Si(100)-(2×1), with one H on each dimer atom, etch step (*Si)2(*SiH)SiH + NH3(g) → (*Si)(*SiH)SiH(NH2) + *SiH (NH3 breaking the Si-Si back bond), 1.18 nm² cell; rev-vdW-DF2//r2SCAN+rVV10 (remark: not checked against measurements); E_ads of the reactant prior to reaction (more negative = stronger binding): -0.23 eV; reaction energy ΔEr from the isolated reactants to the product: 0.31 eV
a-SiO2 surface with OH coverage of 4.1 nm⁻², etch step (*O)3SiCl + Cl2(g) → (*O)2SiCl2 + *OCl (Cl2 breaking the Si-O back bond), at the Si atom initially coordinated to three O at 1.61, 1.63 and 1.64 Å and one Cl at 2.01 Å, breaking the 1.64 Å bond, 1.45 nm² supercell; HSE06-D3(BJ)//r2SCAN+rVV10 with a ωB97M-V cluster correction (remark: not checked against measurements; one patch of a glass that a learned potential made; one site of one small amorphous model; the surface is metastable, as it has a lower form); E_ads = E(surface + reactant) − E(surface) − E(reactant): -0.48 eV; energy of the product state with respect to the non-interacting reactants: 0.36 eV
Si0.5Ge0.5(100)-(2×1), with one Cl on each dimer atom, etch step Cl2(g) → 2 Cl (together on the site's own Si), with the surface's Ge-Si (the named bond) and Si-Cl parted (the first reaction of Cl2 near the Si-Ge back bond of (*Ge)(*Si)SiCl2; once the site has reacted with 1 Cl2), 1.22 nm² cell; HSE06-D3(BJ)//r2SCAN+rVV10 (remark: not checked against measurements; includes the strain of a crowded layer; one random arrangement of the alloy); E_ads of the reactant prior to reaction (more negative = stronger binding): -0.22 eV; reaction energy ΔEr from the isolated reactants to the product: -2.16 eV
otherwise H-covered Ge(001)-2×1, reaction PH3(g) → PH2* + H* (dissociative adsorption) at the two atoms of one dimer (bare Ge and bare Ge), 2.56 nm² cell; r2SCAN+rVV10 (remark: not checked against measurements); adsorption energy before reaction, E(adsorbed) − E(separated): -0.96 eV; overall reaction energy, from the separated reactants to the product: -1.73 eV
4H-SiC(0001) slab whose top-layer Si atoms are each capped with a single H, etch step (*C)3SiH + CH3(g) → (*C)3Si• + CH4(g) (CH3• taking H), cell area 0.98 nm²; r2SCAN+rVV10 (remark: not checked against measurements; on the hexagonally stacked one of this polytype's two terraces); E_ads = E(surface + reactant) − E(surface) − E(reactant): -0.09 eV; E(separated products) − E(separated reactants): -0.72 eV; reaction energy from separated reactants to adsorbed products: -0.82 eV; E_des of the gaseous product: 0.09 eV
fluorinated monoclinic ZrO2(-111), with 18.0 F per nm², etch step *ZrF5 + HCl(g) → *ZrF5-Cl + H (on 1 O) (HCl splitting its H-Cl bond), 1.33 nm² cell; HSE06-D3(BJ)//r2SCAN+rVV10 (remark: not checked against measurements; the surface is metastable, as it has a lower form); E_ads = E(surface + reactant) − E(surface) − E(reactant): -0.39 eV
β-Si3N4(0001) with 6.0 NH2 and 6.0 NH per nm², etch step (*N)SiF3 + H2(g) → *NH + SiHF3(g) (H2 breaking the last Si-N back bond; once the site has reacted with 2 HF; the site also has a dative bond), 1.50 nm² cell; HSE06-D3(BJ)//r2SCAN+rVV10 (remark: not checked against measurements; the reference surface relaxed to a lower form); E_ads = E(surface + reactant) − E(surface) − E(reactant): -0.08 eV; E(separated products) − E(separated reactants): 0.71 eV; reaction energy from separated reactants to adsorbed products: 0.10 eV; E_des of the gaseous product: 0.61 eV